Computed values

formula & symmetry & system & functional & remark & result \\
\hline
trigonal TiCu2F6 & P-31m & - & PET-MAD-S 1.6+D3(BJ) (machine-learned potential) & - & volume 12 A^3/atom \\
chalcopyrite SnZnSb2 & - & -2% equibiaxial strain in (110) & DFT (r2SCAN) & - & strain energy E_s 8.063 meV/atom; mean in-plane stress (negative in compression) -2.082 GPa \\
CaPAsO6 & P312 & - & DFT (PBEsol) & doubtful & directional harmonic mean hole mass ⟨1/m_h*⟩⁻¹ 5.839 m_0 \\
monoclinic Pd2SnSeS2 & C2/m & - & DFT (PBEsol) & - & average nearest-neighbor distance at the 4-coordinate Pd site 2.406 Å \\
rhombohedral Ni2PtSc4Ge & R-3m & - & MACE-MPA-0 (machine-learned potential) & - & E_form -0.8 eV per atom \\
tetragonal PtRh2V3 & P4/mmm & - & AM05 & - & volume 13 A^3/atom \\
cubic NiCdRbCsF6 & F-43m & ferromagnetic & DFT (r2SCAN) & - & cell parameter a 8.552 Å; crystal density 5.347 g/cm^3; avg. NN distance r_NN 2.251 Å \\
tetragonal BiLa2As & P4/mmm & at 0.5 gigapascals & AM05 & - & calculated band gap 0.0 eV \\
orthorhombic CO2 & Pbcn & - & MS2 & - & calculated band gap 7.0 eV \\
cubic Ni3NbTe4 & P-43m & - & DFT (PBEsol) & doubtful & E_form -0.2 eV per atom \\
HfN & P63/mmc & -0.75% uniaxial strain along [0001] & MS-PBEl & - & electronic DOS in a window of about ±0.2 eV centered on the Fermi energy 0.244 states/eV per atom; strain energy E_s 1.191 meV/atom; σ_uniaxial (tensile > 0) -4.040 GPa \\
orthorhombic MnMoNb6 & Pmmm & - & DFT (r2SCAN) & - & electronic DOS in a window of about ±0.4 eV centered on the Fermi energy 0.852 states/eV per atom; relative energy E_rel (reference: I4/mmm ordering) -4.705 meV/atom \\
orthorhombic RuIr3O8 & Immm & +1% [100] uniaxial strain & DFT (r2SCAN) & - & distance from ruthenium to the furthest atom in its first coordination sphere 1.993 Å; average lateral strain -0.329 % \\
Y4CoCuS2 & Amm2 & - & SevenNet-0 (machine-learned potential) & - & volume 21 A^3/atom \\
tetragonal Co2NbMoSi4 & P-4m2 & - & WC & - & electronic DOS in a window of about ±0.2 eV centered on the Fermi energy 0.873 states/eV per atom \\
CdZr3O & Cmcm & - & r2SCAN+rVV10 & - & electronic DOS in a window of about ±0.2 eV centered on the Fermi energy 0.560 states/eV per atom \\